Simulation summary

When the reaction Al(CH3)2* → Al(CH3)* + CH3* on Al/Ni-terminated NiAl(110) precovered with 6.4 CH per nm² (0.94 nm² cell) is calculated with harmonic transition-state theory on r2SCAN+rVV10//rev-vdW-DF2 (remark: the same calculation in rev-vdW-DF2 missed its lab check on clean surfaces' barriers; the layer rearranges into a lower form than its reference; the layer has a lower arrangement that the search missed), the log10 k_b (s⁻¹ per site, unit coverages) at 300 °C is 8.9.
When SiH3I(a) → SiH3(a) + I(a) on the Si-terminated (111) face of TiSi2, Strukturbericht C54 is calculated with harmonic transition-state theory on optB88-vdW//rev-vdW-DF2 (remark: the same calculation in rev-vdW-DF2 missed its lab check on barriers; it probably has a faster way to split), the log10 k_b (s⁻¹ per site, unit coverages) at 300 °C is 5.0 and the log10 of the reactive sticking coefficient at 300 °C is -2.4.
We ran harmonic transition-state theory on optB88-vdW//rev-vdW-DF2 on MoOBr2(ads) → MoOBr(ads) + Br(ads) on hexagonal MoSi2(10-11) (Si termination) (remark: the same calculation in rev-vdW-DF2 missed its lab check on barriers; the surface itself rearranges) and found that its log10 k_b (s⁻¹ per site, unit coverages) at 300 °C is 5.7.
We ran harmonic transition-state theory on RPBE//rev-vdW-DF2 on the reaction CHNH2* → NH2* + CH* on Si-terminated PtSi(011) (axes b < a < c) (remark: the surface itself rearranges) and found that its log10 k_b (s⁻¹ per site, unit coverages) at 300 °C is 0.1.
We ran harmonic transition-state theory on rev-vdW-DF2 on IrH(CO)4* → Ir(CO)4* + H* on Ir(111) (remark: this method missed its lab check on barriers; a ligand is bound by another atom than usual; it probably has a faster way to split; only an estimate, as no saddle converged; a reactant or product has no intact minimum) and found that its log10 k_b (s⁻¹ per site, unit coverages) at 300 °C is 8.1.
When the reaction CuI* + B* → Cu* + BI* on Cu(111) is calculated with harmonic transition-state theory on rev-vdW-DF2 (remark: this method missed its lab check on barriers; the saddle is only one stage's, and another may be higher; DFT didn't follow the whole path), the log10 k_b (s⁻¹ per site, unit coverages) at 300 °C is 10.7.
When NH3* → NH2* + H* on Mo(110) precovered with 4.5 N(CH3)2/nm² (supercell area of 1.12 nm²) is calculated with harmonic transition-state theory on RPBE//rev-vdW-DF2 (remark: the layer rearranges into a higher form than its reference, and a lower one may exist; the barrier may be too high, as the path starts above the reactants' lowest state), the log10 k_b (s⁻¹ per site, unit coverages) at 300 °C is -1.3.
When the reaction Al(CH3)3Br* → Al(CH3)3* + Br* on Al/Sc-terminated Al3Sc(111) is calculated with harmonic transition-state theory on optB88-vdW//rev-vdW-DF2 (remark: the same calculation in rev-vdW-DF2 missed its lab check on barriers), the log10 k_b (s⁻¹ per site, unit coverages) at 300 °C is 9.5.
When the reaction BHOC(CH3)(CHC(CH3)(O))* → BOC(CH3)(CHC(CH3)(O))* + H* on Rh(211) is calculated with harmonic transition-state theory on optB88-vdW//rev-vdW-DF2 (remark: the same calculation in rev-vdW-DF2 missed its lab check on barriers), the log10 k_b (s⁻¹ per site, unit coverages) at 300 °C is 6.4.
When the reaction Ni(tmeda)* + O* → Ni(CH3N(CH3)CH2CHN(CH3)CH3)* + OH* on Ni(111) (tmeda: tetramethylethylenediamine) is calculated with harmonic transition-state theory on r2SCAN+rVV10//rev-vdW-DF2 (remark: the same calculation in rev-vdW-DF2 missed its lab check on barriers), the log10 k_b (s⁻¹ per site, unit coverages) at 300 °C is 6.0.
When surface decomposition of SiHBr* to SiBr* + H* on the Si termination of tetragonal-phase WSi2(112) is calculated with harmonic transition-state theory on r2SCAN+rVV10//rev-vdW-DF2 (remark: the same calculation in rev-vdW-DF2 missed its lab check on barriers; the barrier may be too low, as DFT didn't follow the whole path), the log10 k_b (s⁻¹ per site, unit coverages) at 300 °C is 5.6.
When SiH3CH3(ads) → CH3(ads) + SiH3(ads) on TaSi2(10-12) with Si termination is calculated with harmonic transition-state theory on rev-vdW-DF2 (remark: this method missed its lab check on barriers; only an estimate, as no saddle converged; a reactant or product has no intact minimum; further bonds break past the saddle), the log10 k_b (s⁻¹ per site, unit coverages) at 300 °C is 0.2.
When BBB(ads) → B2(ads) + B(ads) on Si-terminated NbSi2(10-12) is calculated with harmonic transition-state theory on RPBE//rev-vdW-DF2 (remark: the saddle has no imaginary mode on a rigid slab; the surface itself rearranges), the log10 k_b (s⁻¹ per site, unit coverages) at 300 °C is 9.0.
When AlFI3* → AlFI2* + I* on Al/Rh-terminated RhAl(110) is calculated with harmonic transition-state theory on rev-vdW-DF2 (remark: this method missed its lab check on barriers; a bond is so stretched that an adsorbate may be little more than its pieces; the barrier may be too low, as DFT didn't follow the whole path), the log10 k_b (s⁻¹ per site, unit coverages) at 300 °C is 6.0.
We ran harmonic transition-state theory on RPBE//rev-vdW-DF2 on the reaction Al(CH3CH(CH2)CH3)(Me-amd)* → Al(CH3CH(CH2)CH3)* + Me-amd* on Al-terminated RuAl(100) (Me-amd: N,N'-dimethylacetamidinate) (remark: a lower minimum than the products' lies just after the saddle) and found that its log10 k_b (s⁻¹ per site, unit coverages) at 300 °C is 8.6.
We ran harmonic transition-state theory on RPBE//rev-vdW-DF2 on the elementary step MoO(NH3)Cl2* → MoOCl2* + NH3* on the Mo/N termination of β-Mo2N(001) (remark: the program warned about an electronic state) and found that its log10 k_b (s⁻¹ per site, unit coverages) at 300 °C is 6.5.
We ran harmonic transition-state theory on RPBE//rev-vdW-DF2 on the reaction Ru(cymene)(chd)* → Ru(cyclo[CH2CHCHCHCHCH])(cymene)* + H* on Ru(0001) (chd: 1,3-cyclohexadiene, cymene: p-cymene) and found that its log10 k_b (s⁻¹ per site, unit coverages) at 300 °C is 0.7 and its log10 of the reactive sticking coefficient at 300 °C is -14.6.
We ran harmonic transition-state theory on rev-vdW-DF2 on the reaction iPr-dad* → 2 CH3CH(CH3)NCH* on Ni/Si-terminated NiSi(111) (iPr-dad: 1,4-diisopropyl-1,4-diazabutadiene) (remark: this method missed its lab check on barriers; the barrier may be too low, as DFT didn't follow the whole path) and found that its log10 k_b (s⁻¹ per site, unit coverages) at 300 °C is 6.1 and its log10 of the reactive sticking coefficient at 300 °C is 0.0.
When AlHBr2* → AlBr2* + H* on W(110) is calculated with harmonic transition-state theory on rev-vdW-DF2 (remark: this method missed its lab check on barriers; a bond is so stretched that an adsorbate may be little more than its pieces), the log10 k_b (s⁻¹ per site, unit coverages) at 300 °C is 8.1.
When the reaction Al(C2H5)(acac)* → Al(C2H5)* + acac* on Al-terminated θ-CuAl2(001) (acac: acetylacetonate) is calculated with harmonic transition-state theory on optB88-vdW//rev-vdW-DF2 (remark: the same calculation in rev-vdW-DF2 missed its lab check on barriers; the surface itself rearranges; DFT didn't follow the whole path), the log10 k_b (s⁻¹ per site, unit coverages) at 300 °C is 9.1.
We ran harmonic transition-state theory on optB88-vdW//rev-vdW-DF2 on CH3NCH(ads) → CH2NCH(ads) + H(ads) on Si-terminated NiSi2(111) (remark: the same calculation in rev-vdW-DF2 missed its lab check on barriers; the surface itself rearranges) and found that its log10 k_b (s⁻¹ per site, unit coverages) at 300 °C is 6.2.
We ran harmonic transition-state theory on r2SCAN+rVV10//rev-vdW-DF2 on CCCC(ads) → 2 C2(ads) on Al3Ta(110) with Al termination (remark: the same calculation in rev-vdW-DF2 missed its lab check on barriers; a lower minimum than the products' lies just after the saddle) and found that its log10 k_b (s⁻¹ per site, unit coverages) at 300 °C is 9.4.